First-principles data

With DFT (PBEsol), we obtain for fct FePt a unit-cell edge length c of 3.627 Å. In experiments on it, a = 2.719, c = 3.722 Å (ordered FePt, small tetragonal cell). With DFT (r2SCAN), we obtain for tetragonal BiOCl a unit-cell edge length c of 7.591 Å. In experiments on it, a = 3.891, c = 7.369 Å (PbFCl type, 299 K). Calculations on triclinic LiSrAl₃N₄ (No. 2) with DFT (PBE) yield a unit-cell edge length c of 9.988 Å and a unit cell angle ∠(b, c) of 83.64 °. With DFT (r2SCAN), we obtain for defect chalcopyrite HgGa2Se4 (I-4) a unit-cell edge length c of 10.845 Å. Experiment gives HgGa2Se4 (I-4) a = 5.715, c = 10.78 Å (defect chalcopyrite, 298 K).